formula	method	formation energy from the elements [eV/atom]
C14 Laves phase Cu3Mg2Si	r2SCAN meta-GGA	-0.2